Q: What does r²SCAN give for SrAgGe$_{2}$O$_{6}$ (space group C2/c)?
A: The m$_{e}$* (DOS) is 6.5 m_0, the electron effective density of states (Nc) at 300 K is 4.1e+20 cm^-3, the ΔE to next CB (same spin) is 0.00 eV, the effective mass of holes is 6.6 m_0, the effective hole mass for density of states calculations is 7.2 m_0 and the N$_{V}$ (300 K) is 4.9e+20 cm^-3.

Task: estimate the r²SCAN result for NaZnF3 (space group Pnma).
Answer: m$_{e}$* (DOS) 0.50 m_0, electron effective density of states (Nc) at 300 K 8.9e+18 cm^-3, energy difference between the first and second conduction bands 2.49 eV, effective mass of holes 1.9 m_0, effective hole mass for density of states calculations 6.0 m_0 and N$_{V}$ (300 K) 3.7e+20 cm^-3

Task: estimate the r²SCAN result for Y$_{3}$BiO$_{7}$ (space group P$\bar{1}$).
Answer: m$_{e}$* (DOS) 0.81 m_0, electron effective density of states (Nc) at 300 K 1.8e+19 cm^-3, energy difference between the first and second conduction bands 0.90 eV, effective mass of holes 3.7 m_0, effective hole mass for density of states calculations 5.2 m_0 and N$_{V}$ (300 K) 3e+20 cm^-3

Q: What does r²SCAN give for Gd$_{3}$OSF$_{5}$ (space group Pm)?
A: The m$_{e}$* (DOS) is 49 m_0, the electron effective density of states (Nc) at 300 K is 8.5e+21 cm^-3, the ΔE to next CB (same spin) is 0.00 eV, the effective mass of holes is 2.3 m_0, the effective hole mass for density of states calculations is 4.0 m_0 and the N$_{V}$ (300 K) is 2e+20 cm^-3.

Q: What does r²SCAN+rVV10 give for Li$_{2}$AtBr (space group P3m1)?
A: The m$_{e}$* (DOS) is 0.33 m_0, the electron effective density of states (Nc) at 300 K is 4.8e+18 cm^-3, the energy difference between the first and second conduction bands is 1.84 eV, the effective mass of holes is 1.3 m_0, the effective hole mass for density of states calculations is 3.7 m_0 and the N$_{V}$ (300 K) is 1.8e+20 cm^-3.

Task: estimate the r²SCAN+rVV10 result for Rb3NpPu2S6 (space group C2/m).
Answer: m$_{e}$* (DOS) 6.9 m_0, electron effective density of states (Nc) at 300 K 4.5e+20 cm^-3, ΔE to next CB (same spin) 0.04 eV, separation between E$_{c}$↑ and E$_{c}$↓ 0.85 eV, effective mass of holes 2.0 m_0 and effective hole mass for density of states calculations 1.8 m_0

Q: What does r²SCAN give for monoclinic NaBrO₄·H₂O (space group C2/c)?
A: The m$_{e}$* (DOS) is 0.85 m_0, the electron effective density of states (Nc) at 300 K is 2e+19 cm^-3, the energy difference between the first and second conduction bands is 0.46 eV, the effective mass of holes is 10 m_0, the effective hole mass for density of states calculations is 14 m_0 and the N$_{V}$ (300 K) is 1.3e+21 cm^-3.

Q: What does r²SCAN give for YWN3 (space group C2/c)?
A: The m$_{e}$* (DOS) is 4.5 m_0, the electron effective density of states (Nc) at 300 K is 2.4e+20 cm^-3, the energy difference between the first and second conduction bands is 0.00 eV, the effective mass of holes is 1.1 m_0, the effective hole mass for density of states calculations is 1.7 m_0 and the N$_{V}$ (300 K) is 5.8e+19 cm^-3.

Q: What does r²SCAN+rVV10 give for NaLiSnAs$_{2}$ (space group C2/m)?
A: The m$_{e}$* (DOS) is 0.10 m_0, the electron effective density of states (Nc) at 300 K is 8e+17 cm^-3, the energy difference between the first and second conduction bands is 1.40 eV, the effective mass of holes is 0.58 m_0, the effective hole mass for density of states calculations is 2.6 m_0 and the N$_{V}$ (300 K) is 1e+20 cm^-3.

Q: What does r²SCAN give for KCoIrSe$_{3}$ (space group P2$_{1}$/m)?
A: The m$_{e}$* (DOS) is 9.3 m_0, the electron effective density of states (Nc) at 300 K is 7.1e+20 cm^-3, the ΔE to next CB (same spin) is 0.08 eV, the effective mass of holes is 5.5 m_0, the effective hole mass for density of states calculations is 8.8 m_0 and the N$_{V}$ (300 K) is 6.5e+20 cm^-3.

Task: estimate the r²SCAN+rVV10 result for C$_{8}$H$_{16}$CdCl$_{4}$N$_{6}$ (space group P$\bar{1}$).
Answer: m$_{e}$* (DOS) 11 m_0, electron effective density of states (Nc) at 300 K 9.8e+20 cm^-3, energy difference between the first and second conduction bands 0.22 eV, effective mass of holes 21 m_0, effective hole mass for density of states calculations 16 m_0 and N$_{V}$ (300 K) 1.6e+21 cm^-3

Q: What does r²SCAN+rVV10 give for SrCaS$_{2}$ (space group P6$_{3}$/mmc)?
A: The m$_{e}$* (DOS) is 1.2 m_0, the electron effective density of states (Nc) at 300 K is 3.3e+19 cm^-3, the energy difference between the first and second conduction bands is 0.71 eV, the effective mass of holes is 0.66 m_0, the effective hole mass for density of states calculations is 1.1 m_0 and the N$_{V}$ (300 K) is 2.8e+19 cm^-3.

Q: What does r²SCAN give for Li$_{2}$TaSbO$_{6}$ (space group R3)?
A: The m$_{e}$* (DOS) is 1.6 m_0, the electron effective density of states (Nc) at 300 K is 4.9e+19 cm^-3, the energy difference between the first and second conduction bands is 1.50 eV, the effective mass of holes is 3.3 m_0, the effective hole mass for density of states calculations is 9.3 m_0 and the N$_{V}$ (300 K) is 7.1e+20 cm^-3.

Q: What does r²SCAN+rVV10 give for CuP4S3Br (space group Cmce)?
A: The m$_{e}$* (DOS) is 1.5 m_0, the electron effective density of states (Nc) at 300 K is 4.7e+19 cm^-3, the energy difference between the first and second conduction bands is 0.30 eV, the effective mass of holes is 3.3 m_0, the effective hole mass for density of states calculations is 3.5 m_0 and the N$_{V}$ (300 K) is 1.7e+20 cm^-3.

Q: What does r²SCAN+rVV10 give for KBiZn2Cl8 (space group R-3)?
A: The m$_{e}$* (DOS) is 1.2 m_0, the electron effective density of states (Nc) at 300 K is 3.5e+19 cm^-3, the energy difference between the first and second conduction bands is 0.25 eV, the effective mass of holes is 6.7 m_0, the effective hole mass for density of states calculations is 10 m_0 and the N$_{V}$ (300 K) is 8.1e+20 cm^-3.

Q: What does r²SCAN give for Sr$_{4}$N$_{2}$IF (space group R$\bar{3}$m)?
A: The m$_{e}$* (DOS) is 0.37 m_0, the electron effective density of states (Nc) at 300 K is 5.5e+18 cm^-3, the energy difference between the first and second conduction bands is 1.60 eV, the effective mass of holes is 14 m_0, the effective hole mass for density of states calculations is 29 m_0 and the N$_{V}$ (300 K) is 3.9e+21 cm^-3.

Q: What does r²SCAN+U give for Zn$_{2}$MnF$_{6}$ (space group R3)?
A: The m$_{e}$* (DOS) is 0.31 m_0, the electron effective density of states (Nc) at 300 K is 4.4e+18 cm^-3, the separation between E$_{c}$↑ and E$_{c}$↓ is 0.33 eV, the effective mass of holes is 5.4 m_0, the effective hole mass for density of states calculations is 10 m_0 and the N$_{V}$ (300 K) is 8e+20 cm^-3.

Q: What does r²SCAN give for Na$_{2}$LiBiMg$_{2}$O$_{6}$ (space group C2/m)?
A: The m$_{e}$* (DOS) is 0.54 m_0, the electron effective density of states (Nc) at 300 K is 9.9e+18 cm^-3, the energy difference between the first and second conduction bands is 4.39 eV, the effective mass of holes is 4.6 m_0, the effective hole mass for density of states calculations is 9.1 m_0 and the N$_{V}$ (300 K) is 6.9e+20 cm^-3.

Task: estimate the r²SCAN result for BaCuTe2O7 (space group Ama2).
Answer: m$_{e}$* (DOS) 3.9 m_0, electron effective density of states (Nc) at 300 K 2e+20 cm^-3, ΔE to next CB (same spin) 0.01 eV, effective mass of holes 6.2 m_0, effective hole mass for density of states calculations 8.1 m_0 and N$_{V}$ (300 K) 5.8e+20 cm^-3

Q: What does r²SCAN+rVV10 give for Rb$_{4}$Pa$_{3}$NpS$_{12}$ (space group Im$\bar{3}$m)?
A: The m$_{e}$* (DOS) is 3.3 m_0, the electron effective density of states (Nc) at 300 K is 1.5e+20 cm^-3, the ΔE to next CB (same spin) is 0.05 eV, the separation between E$_{c}$↑ and E$_{c}$↓ is 0.57 eV, the effective mass of holes is 1.4 m_0 and the effective hole mass for density of states calculations is 3.6 m_0.

Task: estimate the r²SCAN+rVV10 result for FrAgPaS$_{3}$ (space group Cmcm).
Answer: m$_{e}$* (DOS) 11 m_0, electron effective density of states (Nc) at 300 K 8.7e+20 cm^-3, ΔE to next CB (same spin) 0.00 eV, effective hole mass for density of states calculations 24 m_0, N$_{V}$ (300 K) 3e+21 cm^-3 and splitting between the top valence band and the next same-spin band 0.00 eV

Q: What does r²SCAN give for NaLi$_{6}$TaO$_{6}$ (space group R$\bar{3}$m)?
A: The m$_{e}$* (DOS) is 0.78 m_0, the electron effective density of states (Nc) at 300 K is 1.7e+19 cm^-3, the energy difference between the first and second conduction bands is 0.72 eV, the effective mass of holes is 2.0 m_0, the effective hole mass for density of states calculations is 2.2 m_0 and the N$_{V}$ (300 K) is 8e+19 cm^-3.

Q: What does r²SCAN give for Na$_{2}$TlGdO$_{4}$ (space group Fmmm)?
A: The m$_{e}$* (DOS) is 0.37 m_0, the electron effective density of states (Nc) at 300 K is 5.6e+18 cm^-3, the ΔE to next CB (same spin) is 3.04 eV, the effective mass of holes is 3.5 m_0, the effective hole mass for density of states calculations is 5.6 m_0 and the N$_{V}$ (300 K) is 3.3e+20 cm^-3.

Q: What does r²SCAN+rVV10 give for C$_{14}$H$_{15}$ClO$_{2}$S (space group P$\bar{1}$)?
A: The m$_{e}$* (DOS) is 4.0 m_0, the electron effective density of states (Nc) at 300 K is 2e+20 cm^-3, the energy difference between the first and second conduction bands is 0.08 eV, the effective mass of holes is 18 m_0, the effective hole mass for density of states calculations is 9.0 m_0 and the N$_{V}$ (300 K) is 6.7e+20 cm^-3.

Q: What does r²SCAN+rVV10 give for BaYAgSe$_{3}$ (space group P2$_{1}$/m)?
A: The m$_{e}$* (DOS) is 0.61 m_0, the electron effective density of states (Nc) at 300 K is 1.2e+19 cm^-3, the energy difference between the first and second conduction bands is 0.33 eV, the effective mass of holes is 0.88 m_0, the effective hole mass for density of states calculations is 1.3 m_0 and the N$_{V}$ (300 K) is 3.6e+19 cm^-3.

Task: estimate the r²SCAN+U result for Tl2NiGeO6 (space group C2/m).
Answer: m$_{e}$* (DOS) 0.20 m_0, electron effective density of states (Nc) at 300 K 2.3e+18 cm^-3, ΔE to next CB (same spin) 1.89 eV, effective mass of holes 3.3 m_0, effective hole mass for density of states calculations 3.8 m_0 and N$_{V}$ (300 K) 1.8e+20 cm^-3

Q: What does r²SCAN+rVV10 give for CdBeTe$_{2}$ (space group Pna2$_{1}$)?
A: The m$_{e}$* (DOS) is 1.2 m_0, the electron effective density of states (Nc) at 300 K is 3.2e+19 cm^-3, the energy difference between the first and second conduction bands is 0.01 eV, the effective mass of holes is 0.67 m_0, the effective hole mass for density of states calculations is 0.87 m_0 and the N$_{V}$ (300 K) is 2.1e+19 cm^-3.

Q: What does r²SCAN+rVV10 give for C$_{16}$H$_{12}$Cu$_{2}$HgI$_{4}$N$_{2}$S (space group C2/c)?
A: The m$_{e}$* (DOS) is 0.64 m_0, the electron effective density of states (Nc) at 300 K is 1.3e+19 cm^-3, the energy difference between the first and second conduction bands is 0.17 eV, the effective mass of holes is 21 m_0, the effective hole mass for density of states calculations is 11 m_0 and the N$_{V}$ (300 K) is 9.4e+20 cm^-3.

Q: What does r²SCAN+U give for MgNiPdO$_{4}$ (space group Imma)?
A: The m$_{e}$* (DOS) is 2.4 m_0, the electron effective density of states (Nc) at 300 K is 9.2e+19 cm^-3, the ΔE to next CB (same spin) is 0.00 eV, the effective mass of holes is 2.1 m_0, the effective hole mass for density of states calculations is 6.5 m_0 and the N$_{V}$ (300 K) is 4.1e+20 cm^-3.

Q: What does r²SCAN+U give for monoclinic Ga₂UCl₆ (space group P2₁/c, monoclinic)?
A: The m$_{e}$* (DOS) is 15 m_0, the electron effective density of states (Nc) at 300 K is 1.4e+21 cm^-3, the ΔE to next CB (same spin) is 0.00 eV, the separation between E$_{c}$↑ and E$_{c}$↓ is 0.96 eV, the effective mass of holes is 15 m_0 and the effective hole mass for density of states calculations is 7.8 m_0.

Q: What does r²SCAN give for PmAgCr2O8 (space group I-4m2)?
A: The m$_{e}$* (DOS) is 1.5 m_0, the electron effective density of states (Nc) at 300 K is 4.6e+19 cm^-3, the energy difference between the first and second conduction bands is 0.18 eV, the effective mass of holes is 4.9 m_0, the effective hole mass for density of states calculations is 3.7 m_0 and the N$_{V}$ (300 K) is 1.8e+20 cm^-3.

Q: What does r²SCAN give for Bi6MgO7(PO4)2 (space group C2)?
A: The m$_{e}$* (DOS) is 0.90 m_0, the electron effective density of states (Nc) at 300 K is 2.1e+19 cm^-3, the energy difference between the first and second conduction bands is 0.38 eV, the effective mass of holes is 15 m_0, the effective hole mass for density of states calculations is 9.2 m_0 and the N$_{V}$ (300 K) is 7e+20 cm^-3.